crystal	space group	system	functional	remark	result
Al3Ga2InSb6	P3m1, no. 156	under an applied pressure of 4 GPa	PBEsol	without LO-TO splitting	highest-frequency Γ mode without LO–TO splitting 347 cm-1
CaCd3F8	Pm-3m	-	PET-OMAD-S (machine-learned potential)	-	bulk modulus 102 GPa
AlFe2Si	P4/mmm, no. 123	-	PBEsol	-	volume 10.8 Å³/atom
MgHg2ZnTeS3	Cm	-	HSE06	-	E_form -0.67 eV atom⁻¹
Al5Ga3Sb8	R3m, no. 160	-	HLE16	-	calculated E_gap 0.59 eV
Os2YLaGe2Si4	Amm2, no. 38	-	SevenNet-l3i5 (machine-learned potential)	-	shear modulus (VRH average) 19.73 GPa; Young's modulus (Voigt–Reuss–Hill average) 55.89 GPa; Poisson's ratio ν_H in the Hill approximation 0.416; polycrystalline longitudinal sound velocity 4.223 km s⁻¹; v_t (polycrystal) 1.602 km s⁻¹; Debye temperature from elastic constants 203.8 K
Pt8WMo	P4/m, no. 83	-	EAM (force field)	-	volume 15.4 Å³/atom
WTi2Si2	P4/mbm, no. 127	-	revTPSS	-	E_form -0.76 eV atom⁻¹
AlZnCuSe3	Cm, no. 8	-	PET-OMat-S+D3(BJ) (machine-learned potential)	-	bulk modulus 68 GPa
BaPdNiGa	R3m	-	PBEsol	-	resistivity ρ at 300 K 27.3 micro-ohm cm
SrGa2O4	Pnma	-	HSE06+BSE	-	refractive index n at 589 nm with electron-hole interaction 2.020
GaAl3P3As	Pm	-	GW (G0W0@HSE06)	-	calculated smallest valence-to-conduction band gap at the same k-point 2.627 eV
Al2InP3	Imm2, no. 44	+2.4% isotropic strain within the (001) plane	M05	-	calculated smallest valence-to-conduction band gap at the same k-point 3.498 eV
TaScMg	I4mm, no. 107	lattice fixed to that of MgScZr	HSEsol	-	density of states N(E) averaged over approximately E_F ± 0.2 eV 0.668 states/eV per atom; Fermi-surface average of v_F 3.691 10⁵ m/s
In2Se5S	P1, no. 1	-	DD-r²SCANH	-	calculated smallest valence-to-conduction band gap at the same k-point 1.677 eV
Ti2Se3	R-3c, no. 167	-	PET-OMat-S (machine-learned potential)	-	shear modulus (VRH average) 47.73 GPa; Young's modulus (Voigt–Reuss–Hill average) 118.1 GPa; C11 116.8 GPa; C12 40.79 GPa; C13 57.05 GPa; C33 136.9 GPa